- Sc3Rh2Cu in P4/mmm, No. 123: r2SCAN meta-GGA bulk modulus B0 127 GPa
- Be3(PO4)2 in C2/c, No. 15: r2SCAN meta-GGA bulk modulus B0 113 GPa